Simulation summary

HSE06 predicts that a platinum substitutional (Pt_Si) in diamond cubic Si (Fd-3m) (most stable geometry for each charge state) (remark: the spin is unsure) has a defect relaxation volume for q = 0 of -2.1 Å^3, a lower bound over defect orientations of the formation energy change per unit tensile biaxial strain in the (001) plane, defect charge 0 of -65 meV/%, an upper bound over defect orientations of the formation energy change per unit tensile biaxial strain in the (001) plane, defect charge 0 of 166 meV/%, a dE_f/dε for uniaxial stress ∥ [110] (ε > 0 in tension, q = 0, min. over orientations) of -71 meV/% and a dE_f/dε for uniaxial stress ∥ [110] (ε > 0 in tension, q = 0, max. over orientations) of 78 meV/%.

PBEsol gives a defect pair of arsenic at the silicon position and a silicon vacancy defect (As_Si–Vac_Si) in 4H-CSi (in the energetically most favorable arrangement on its migration route) (remark: a rival form or path lies close; not checked against measurements) a ΔV_rel (q = +1, E_F = E_V) of -6.7 Å^3 and a relaxation volume in charge state +1 with the Fermi level at the conduction band minimum of -6.5 Å^3.

PBEsol gives the lithium interstitial (Li_i) in monoclinic HfO2 (P21/c) (in the energetically most favorable arrangement on its migration route) (remark: not checked against measurements) a ΔV_rel (q = +1, E_F = E_V) of 2.2 Å^3 and a relaxation volume in charge state +1 with the Fermi level at the conduction band minimum of 3.7 Å^3.

DD-r²SCAN gives a defect pair of silicon at the aluminum position and an oxygen vacancy defect (Si_Al–Vac_O) in θ-Al2O3 (most stable geometry for each charge state) (remark: not checked against measurements) a ΔV_rel (q = -1, E_F = E_V) of -0.1 Å^3, a relaxation volume in charge state -1 with the Fermi level at the conduction band minimum of -7.3 Å^3, a strain derivative of the defect formation energy, dE_f/dε, for biaxial tension in the (001) plane, q = -1, E_F at the VBM of 7 meV/% and a formation energy strain slope, uniaxial tension ∥ [100], q = -1, E_F − E_VBM = 0 of -25 meV/%.

DD-r²SCAN gives niobium at the silicon position (Nb_Si) in beta-N4Si3 (P63/m) (most stable geometry for each charge state) (remark: not checked against measurements) a ΔV_rel (q = -1, E_F = E_V) of 12.1 Å^3 and a relaxation volume in charge state -1 with the Fermi level at the conduction band minimum of 9.8 Å^3.

HSEsol predicts that fluorine at the oxygen position (F_O) in baddeleyite (O2Zr) (most stable geometry for each charge state) (remark: not checked against measurements) has a defect relaxation volume for q = 0 of 2.6 Å^3.

HSE06 gives copper at the gallium position (Cu_Ga) in wurtzite GaN (P63mc) (most stable geometry for each charge state) (remark: not checked against measurements) a ΔV_rel (q = +1, E_F = E_V) of 0.8 Å^3, a relaxation volume in charge state +1 with the Fermi level at the conduction band minimum of 6.9 Å^3, a strain derivative of the defect formation energy, dE_f/dε, for biaxial tension in the (001) plane, q = +1, E_F at the VBM of -36 meV/% and a formation energy strain slope, uniaxial tension ∥ [100], q = +1, E_F − E_VBM = 0 of -12 meV/%.

HSE06 gives interstitial O next to interstitial O in bixbyite In2O3 (Ia-3) (in its lowest form at each charge) (remark: not checked against measurements) a ΔV_rel (q = -2, E_F = E_V) of 18.4 Å^3, a relaxation volume in charge state -2 with the Fermi level at the conduction band minimum of 6.5 Å^3, a lowest (most negative or least positive) strain derivative of the formation energy among defect orientations, (001) biaxial tension, charge state -2, Fermi level at the valence band maximum of -217 meV/%, an upper bound over defect orientations of the formation energy change per unit tensile biaxial strain in the (001) plane, charge -2, Fermi level at VBM of -181 meV/%, a strain sensitivity of the defect formation energy under [110] uniaxial tensile stress, signed minimum over orientations (q = -2, Fermi level at VBM) of -86 meV/% and a max ∂E_form/∂ε for [110] uniaxial stress, tension positive, maximum taken over orientations, charge state q = -2, ε_F = VBM of -36 meV/%.

DD-r²SCAN gives a defect pair of hafnium at the aluminum position and oxygen at the nitrogen position (Hf_Al–O_N) in 2H-AlN (most stable geometry for each charge state) (remark: not checked against measurements) a ΔV_rel (q = +1, E_F = E_V) of 8.3 Å^3, a relaxation volume in charge state +1 with the Fermi level at the conduction band minimum of 15.3 Å^3, a strain derivative of the defect formation energy, dE_f/dε, for biaxial tension in the (001) plane, q = +1, E_F at the VBM of -105 meV/%, a strain sensitivity of the defect formation energy under [100] uniaxial tensile stress, signed minimum over orientations (q = +1, Fermi level at VBM) of -51 meV/% and a max ∂E_form/∂ε for [100] uniaxial stress, tension positive, maximum taken over orientations, charge state q = +1, ε_F = VBM of -21 meV/%.

DD-r²SCAN gives the boron interstitial (B_i) in cubic diamond (C) (most stable geometry for each charge state) a ΔV_rel (q = +1, E_F = E_V) of 11.0 Å^3, a relaxation volume in charge state +1 with the Fermi level at the conduction band minimum of 11.8 Å^3, a lowest (most negative or least positive) strain derivative of the formation energy among defect orientations, (001) biaxial tension, charge state +1, Fermi level at the valence band maximum of -693 meV/%, an upper bound over defect orientations of the formation energy change per unit tensile biaxial strain in the (001) plane, charge +1, Fermi level at VBM of -332 meV/%, a strain sensitivity of the defect formation energy under [110] uniaxial tensile stress, signed minimum over orientations (q = +1, Fermi level at VBM) of -343 meV/% and a max ∂E_form/∂ε for [110] uniaxial stress, tension positive, maximum taken over orientations, charge state q = +1, ε_F = VBM of -112 meV/%.

HSEsol predicts that a defect pair of a germanium vacancy defect and a silicon vacancy defect (Vac_Ge–Vac_Si) in zinc blende GeSi (atomically ordered alloy, global-minimum geometry for each charge state q) (remark: the spin is unsure; not checked against measurements) has a ΔV_rel (q = -3, E_F = E_V) of -36.9 Å^3, a relaxation volume in charge state -3 with the Fermi level at the conduction band minimum of -28.9 Å^3, a lowest (most negative or least positive) strain derivative of the formation energy among defect orientations, (001) biaxial tension, charge state -3, Fermi level at the valence band maximum of 226 meV/%, an upper bound over defect orientations of the formation energy change per unit tensile biaxial strain in the (001) plane, charge -3, Fermi level at VBM of 278 meV/%, a strain sensitivity of the defect formation energy under [110] uniaxial tensile stress, signed minimum over orientations (q = -3, Fermi level at VBM) of 80 meV/% and a max ∂E_form/∂ε for [110] uniaxial stress, tension positive, maximum taken over orientations, charge state q = -3, ε_F = VBM of 186 meV/%.